DFT results

MnPt2Ni5 in Cmmm, on the lattice of MnFe2Ni5 by vdW-DF-C09 → calculated band gap 0.00 eV
TaIr3Al2 in P6_3/mmc, no. 194 by LDA (VWN) → calculated band gap 0.00 eV
Ag2O3 in Fdd2, no. 43, under biaxial strain of +2% in the (100) plane, other dimensions fixed by evGW@r²SCAN → calculated band gap 1.47 eV
double perovskite Sr2CuWO6, (100) biaxial strain, ε = -0.75% by optB88-vdW → calculated band gap 0.00 eV
PbMg2Cl6 in P-31m, +1.12% shear strain between [1-100] and [11-20] by HSE06 hybrid DFT → calculated band gap 5.23 eV
CaAt2 in P-3m1, no. 164, (0001) biaxial strain, ε = +3% by DFT (PBEsol) → calculated band gap 2.67 eV
K2Se5 in C2/m, no. 12 by HSE06 hybrid DFT → calculated band gap 1.58 eV
Zn3HgSe2Te2 in Amm2, no. 38, lattice fixed to that of Cd3HgSe2Te2 by GAM (remark: doubtful: the gap is so narrow that the bands may be crossed or inverted) → calculated band gap 0.04 eV